Simulation summary

With MACE-MPA-0 (machine-learned potential), we obtain for Ti2MnIr2PdAl2 (P-4m2) a bulk modulus of 175 GPa.